Ti4Ag3Hg (I4/mmm); HSE06; lowest zone-center optical phonon frequency (negative if imaginary) 81.21 cm⁻¹
Ru2CuPtO8 (Immm); r2SCAN; lowest zone-center optical phonon frequency (negative if imaginary) 62.51 cm⁻¹